Calculated properties

Crystal & Symmetry & System & Method & Remark & Result \\
\hline
reaction CH3NH2(a) → CH3NH(a) + H(a) on δ-Ni2Si(100), Ni termination, b < a < c axis convention & - & - & harmonic transition-state theory on rev-vdW-DF2 & this method missed its lab check on barriers & log10 of the rate constant of the forward reaction in s⁻¹ at 200 °C -0.7; log10 of the rate constant of the forward reaction in s⁻¹ at 300 °C 1.6; log10 of the rate constant of the forward reaction in s⁻¹ at 400 °C 3.2; log₁₀(k_−1/s⁻¹), reverse step, per site with θ = 1 for each reacting adsorbate, T = 300 °C 2.6; log10 of the probability of reaction per surface impingement from the gas at 300 °C -3.0 \\
hexagonal AlN & P6_3mc & phosphorus on a nitrogen site at an I1-type (0001) stacking fault, charge state 0 & DFT (r2SCAN) & not checked against measurements & segregation energy at the site closest to the fault plane (negative = bound) -0.228 eV; change in fault energy per 1% of sites, estimated for a dilute random solid solution -1.2 mJ/m² \\